Computed values

crystal	symmetry	case	method	remark	result	experiment
Hf$_2$LaKO$_6$	Amm2	-	GGA-PBE	-	volume 14 Å³ per atom	-
Al$_2$InLuAs$_4$	P4/mmm	-	PET-OMAD-S (machine-learned potential)	-	volume 21 Å³ per atom	-
TaLiO$_3$	Cmcm	-	TPSS	-	theoretical band gap 3.8 eV	TaLiO3 (R3c): band gap 4.8 eV
Pt$_3$Hf$_5$Si$_8$	Pm	-	GGA-PBEsol	-	theoretical band gap 0.0 eV	-
ordered NbAs$_{0.25}$P$_{0.75}$	C2	+1.6% biaxial strain in the (001) plane	PET-OMat-S (machine-learned potential)	-	volume 17 Å³ per atom	-
LiNa$_2$S$_3$	Amm2	-1% biaxial strain in the (001) plane	RPBE	-	hole mass (harmonic mean over directions) 0.921 m_e	-
NbS$_2$	-	2D slab	r²SCAN	-	work function 6.2 eV	-
Ga$_2$In$_2$P$_3$As	R3m	+2% uniaxial strain along [0001]	r²SCAN	-	mean transverse strain -0.409 %	-
rutile PdO$_2$	-	at 2 GPa	r²SCAN	-	density of states within about 0.2 eV of the Fermi level 0.693 states/eV per atom	-
NiNa$_5$SO$_2$	P4/mmm	-1% biaxial strain in the (100) plane	GGA-PBEsol	-	density of states within about 0.2 eV of the Fermi level 0.611 states/eV per atom; spin polarisation near the Fermi level -100 %; largest spin moment on one atom 0.773 μB; energy relative to the unstrained cell 1.370 meV/atom; mean in-plane stress, positive in tension -1.125 GPa	-
anatase-type SnO$_2$	-	-4.5% biaxial strain in the (100) plane, other dimensions held	GGA-PBEsol	-	mean electron effective mass 0.26 electron masses	unstrained SnO2 (P42/mnm): electron mass 0.3 m_e (density-of-states)
cubic TiH$_2$	-	+2.4% uniaxial strain along [111], other dimensions held	PET-MAD-S 1.6 (machine-learned potential)	-	energy relative to the unstrained cell 2.240 meV/atom; uniaxial stress, positive in tension 4.165 GPa	-
SiZr$_2$TiO$_8$	C2/m	-	GGA-PBEsol	-	mean distance from the Si site to its 6 nearest neighbours 1.832 Å	-
AgLi$_2$Sb	Cmcm	-	MACE-MPA-0 (machine-learned potential)	-	formation energy -0.4 eV per atom	-
SnTiS$_4$	P$\bar{3}$m1	-	optB88-vdW	without LO-TO splitting	highest zone-center phonon frequency 354 cm⁻¹	-
Ni$_5$PtFe$_2$	Pmmm	-2.4% biaxial strain in the (100) plane	GGA-PBEsol	-	density of states within about 0.2 eV of the Fermi level 0.816 states/eV per atom; spin polarisation near the Fermi level -58.36 %; largest spin moment on one atom 2.871 μB; mean in-plane stress, positive in tension -8.380 GPa	-